ordered CdS₀.₈Se₀.₂ (I4̄), (100) face, 4.6 Å thin film by HSE06 → avg. NN distance r_NN 2.421 Å, film thickness (nucleus to nucleus) 3.919 Å, shortest interatomic contact 2.352 Å
MoSTe (Pmmn), 2D sheet, thickness 1 layer by HSE06+D3 → avg. NN distance r_NN 2.484 Å, thickness excluding van der Waals radii 3.685 Å, lattice parameter along the a axis 3.312 Å, length of lattice vector b 5.690 Å
NbNi2Te2Se (P21/m), sheet, 2 layers by r2SCAN+D3(BJ) → avg. NN distance r_NN 2.482 Å, thickness excluding van der Waals radii 10.56 Å, average interlayer spacing 6.731 Å
Sn₂Ag₈Mg (C2/m), (100) face, 14.6 Å thin film by r2SCAN → avg. NN distance r_NN 2.869 Å, film thickness (nucleus to nucleus) 13.70 Å, shortest interatomic contact 2.842 Å
ZrHfS₂Te₂ (Cm), 2D sheet, 2-layer by r2SCAN+D3(BJ) → avg. NN distance r_NN 2.652 Å, thickness excluding van der Waals radii 10.15 Å, average interlayer spacing 6.488 Å
IrPd5 (P-6m2), (11-20) surface, 8.2 Å film by r2SCAN → avg. NN distance r_NN 2.633 Å, film thickness (nucleus to nucleus) 6.855 Å, shortest interatomic contact 2.493 Å
Pd₈Ta (I4/mmm), (100) face, 8.2 Å thin film by r2SCAN → avg. NN distance r_NN 2.686 Å, film thickness (nucleus to nucleus) 6.836 Å, shortest interatomic contact 2.664 Å
Hf2Zr3S7Se3 (Cm), sheet, 1 layer by HSE06+D3 → avg. NN distance r_NN 2.568 Å, thickness excluding van der Waals radii 3.297 Å, lattice parameter along the a axis 3.685 Å, length of lattice vector b 31.87 Å
Sn₂Zn₂GeO₈ (C2/m), (100) face, 5.2 Å thin film by PBEsol → avg. NN distance r_NN 1.930 Å, film thickness (nucleus to nucleus) 3.308 Å, shortest interatomic contact 1.874 Å
Ag₂AuPt (P6̄m2), (112̄0) face, 8.4 Å thin film by r2SCAN → avg. NN distance r_NN 2.737 Å, film thickness (nucleus to nucleus) 7.220 Å, shortest interatomic contact 2.587 Å
Rh₄MoZr₅ (P4/mmm), (101) face, 12.9 Å thin film by r2SCAN → avg. NN distance r_NN 2.716 Å, film thickness (nucleus to nucleus) 12.12 Å, shortest interatomic contact 2.610 Å
Ni₂Sr₂As₂N (C2/m), (010) face, 9.9 Å thin film by r2SCAN → avg. NN distance r_NN 2.158 Å, film thickness (nucleus to nucleus) 8.262 Å, shortest interatomic contact 1.711 Å
CuCa₂O₃ (Immm), (100) face, 9.7 Å thin film by r2SCAN → avg. NN distance r_NN 2.011 Å, film thickness (nucleus to nucleus) 8.054 Å, shortest interatomic contact 1.892 Å
IrNbSr (P4/nmm), (100) face, 6.8 Å thin film by r2SCAN → avg. NN distance r_NN 2.796 Å, film thickness (nucleus to nucleus) 4.941 Å, shortest interatomic contact 2.420 Å
Pb4Cd2Se5Te (P-3m1), (10-10) surface, 7.4 Å film by HSE06 → avg. NN distance r_NN 2.745 Å, film thickness (nucleus to nucleus) 8.037 Å, shortest interatomic contact 2.588 Å
CoFe₂ (P6̄m2), (112̄0) face, 7.3 Å thin film by PBEsol (remark: doubtful: the cells may differ in a second way, such as a distortion that only some of them made, so their differences needn't come from the stated change) → avg. NN distance r_NN 2.349 Å, film thickness (nucleus to nucleus) 6.427 Å, shortest interatomic contact 2.316 Å